DFT (PBEsol) run on TaYO4 [Cmmm] finished: v_t (polycrystal) = 3.374 km s⁻¹, Debye temperature from elastic constants = 476.2 K